rhombohedral ordered Zr$_{0.5}$Ti$_{0.5}$C in R$\bar{3}$m, B at infinite dilution | r²SCAN | E$_{sol}$(B_C) 0.20 eV | enthalpy of solution of B substituting for C at the solubility limit 1.36 eV | change in supercell volume on replacing one carbon atom with boron 2.5 Å³
monoclinic Nb$_5$ZrC$_5$ in C2/m, B at infinite dilution | r²SCAN | E$_{sol}$(B_C) -0.80 eV | enthalpy of solution of B substituting for C at the solubility limit 0.61 eV | change in supercell volume on replacing one carbon atom with boron 2.5 Å³